ωB97M-V//ωB97X-D3(BJ) gives AlCl2(NSi2H6)⁻(g) → AlCl2⁻(g) + NSi2H6(g) (remark: not checked against measurements) an energy of dissociation at 0 K of 3.49 eV.
ωB97M-V//ωB97X-D3(BJ) gives the gas-phase dissociation MoCpMe(CO)3⁻ (rearranged) → MoMe(CO)3 + Cp⁻ (remark: not checked against measurements) an energy of dissociation at 0 K of 3.20 eV.